DFT results

crystal; space group; method; atomic volume [Å^3/atom]
Fe2 Mg1 O6 Pd1; R3; r2SCAN meta-GGA; 10.2
Ag1 Nd3 Se7 Si1; P63; r2SCAN meta-GGA; 25.1
La1 O6 Sb1 Sn1; P312; r2SCAN meta-GGA; 14.3
Al3 C4 Hf2; P63/mmc; r2SCAN meta-GGA; 11.7